First-principles data

r²SCAN+rVV10 predicts that stannous sulfate (#62) has a mean Bader effective charge QB of Sn of 1.60 e, a mean Bader effective charge QB of S of 4.06 e and a mean Bader effective charge QB of O of -1.42 e.

r2SCAN gives Y2MgZrO6 (#14) a mean Bader effective charge QB of Y of 2.22 e, a mean Bader effective charge QB of Mg of 1.76 e, a mean Bader effective charge QB of Zr of 2.60 e and a mean Bader effective charge QB of O of -1.47 e.